DFT results

- Ge3 Sb2 Se2 Te4 (Cm, No. 8), neutral Sb antisite on the Se site (site 1 of 2), 33-atom cell, μi = μi(pure element): PET-MAD-S 1.6 (machine-learned potential) (remark: doubtful: it includes the strain energy of another functional's geometry) E_f 0.71 eV
- ordered PbSe0.5Te0.5 (P4/nmm, No. 129), neutral Te antisite on the Se site, 32-atom cell, μi = μi(pure element): SevenNet-l3i5 (machine-learned potential) E_f 0.29 eV
- Cd8S3Se5 (P3m1), neutral Se vacancy (site 1 of 5), 48-atom cell, from the pure elements: AM05 (remark: doubtful: it includes the strain energy of another functional's geometry) E_f 2.97 eV
- Al1 As1 In2 Sb2 (Pm, No. 6), neutral missing Al atom (next to 2 As and 2 Sb), 24-atom cell, μi = μi(pure element): PBEsol (remark: doubtful: it includes the strain energy of another functional's geometry) E_f 1.93 eV
- IrRh8 (I4/mmm), neutral O interstitial, 27-atom cell, Ir-rich: r2SCAN E_f 1.62 eV
- I3 In1 Sn1 (R-3, No. 148), neutral missing In atom, 30-atom cell, μi = μi(pure element): r2SCAN E_f 0.76 eV
- ordered Sn0.5Si1.5GeC (Fmm2, No. 42), neutral Ge antisite on the Si site (site 2 of 2), 32-atom cell, μi = μi(pure element): PBEsol E_f 0.65 eV
- C3 Hf5 N3 Zr1 (P3m1, No. 156), neutral missing Hf atom (site 1 of 5), 36-atom cell, μi = μi(pure element): r2SCAN+SOC (remark: doubtful: it includes the strain energy of another functional's geometry) E_f 5.56 eV
- La14InAl (P4/mmm), neutral In interstitial, 32-atom cell, from the pure elements: PET-OMAD-S (machine-learned potential) E_f -0.66 eV
- Hf2 S4 Se6 Sn3 (P3m1, No. 156), neutral missing Hf atom (next to 6 S), 45-atom cell, μi = μi(pure element): r2SCAN (remark: doubtful: it includes the strain energy of another functional's geometry) E_f 9.54 eV
- Cd4Hg2SSe5 (R3), neutral Hg vacancy (site 2 of 2), 24-atom cell, from the pure elements: BEEF-vdW (remark: doubtful: it includes the strain energy of another functional's geometry) E_f 1.70 eV
- Co2 Cu1 Ta1 (P4/mmm, No. 123), neutral Ta antisite on the Co site, 32-atom cell, μi = μi(pure element): r2SCAN+rVV10 (remark: doubtful: it includes the strain energy of another functional's geometry) E_f 1.70 eV
- Al4 Mo1 Nb1 Pt2 (Pmm2, No. 25), neutral missing Al atom (site 4 of 4), 32-atom cell, μi = μi(pure element): PBEsol E_f 1.86 eV
- Hf1 Se1 Te1 (C2/m, No. 12), neutral missing Te atom, 36-atom cell, μi = μi(pure element): optB88-vdW (remark: doubtful: it includes the strain energy of another functional's geometry) E_f 2.97 eV
- As1 B3 P2 (P3m1, No. 156), neutral missing P atom (site 1 of 2), 24-atom cell, μi = μi(pure element): vdW-DF-cx (remark: doubtful: it includes the strain energy of another functional's geometry) E_f 5.59 eV
- Ge4 La3 Pt4 (Immm, No. 71), neutral Pt self-interstitial, 33-atom cell, μi = μi(pure element): PET-OMat-S (machine-learned potential) E_f 0.27 eV
- F1 Fe1 O3 Sr2 (I4mm, No. 107), neutral missing F atom, 28-atom cell, μi = μi(pure element): HSE06 E_f 6.03 eV
- CrNi6Sb (P4/mmm), neutral H interstitial, 32-atom cell, from the pure elements: PET-OMat-S (machine-learned potential) E_f -0.11 eV
- ordered In0.625Al0.375Sb (Cm, No. 8), neutral missing In atom (site 1 of 5), 48-atom cell, μi = μi(pure element): LDA (remark: doubtful: it includes the strain energy of another functional's geometry) E_f 2.46 eV
- Al6 Cu2 Ir1 Ru3 (P4mm, No. 99), neutral Cu antisite on the Ir site, 48-atom cell, μi = μi(pure element): r2SCAN E_f 1.61 eV
- Ti3V2C5 (C2/m), neutral V-on-Ti antisite (site 2 of 2), 30-atom cell, from the pure elements: HSE06 (remark: doubtful: it includes the strain energy of another functional's geometry) E_f 1.07 eV
- In3AlAs2Sb2 (P1), neutral Sb-on-In antisite (site 2 of 3), 32-atom cell, from the pure elements: TM (remark: doubtful: it includes the strain energy of another functional's geometry) E_f 1.44 eV
- Mo1 Ru2 Si3 Zr3 (Cm, No. 8), neutral missing Zr atom (site 1 of 2), 27-atom cell, μi = μi(pure element): PET-OMat-S (machine-learned potential) E_f 4.47 eV
- ordered VW0.5Mo0.5S4 (P3m1, No. 156), neutral missing S atom (site 6 of 8), 36-atom cell, μi = μi(pure element): r2SCAN (remark: doubtful: it includes the strain energy of another functional's geometry) E_f 3.19 eV